Calculated properties

* GeI3F (space group Pnma), at 4.5 GPa: PBEsol+D3 calculated band gap 1.68 eV
* MgGeAs2 (space group I-42d), at 0.5 GPa: HSE06 calculated band gap 1.59 eV
* C10H24Cu2N4O8 (space group P-1), at 1 GPa: HISS (remark: not the ground state) calculated band gap 4.36 eV
* Cs$_{2}$PbCl$_{5}$Br (space group I4mm): mBEEF calculated band gap 1.53 eV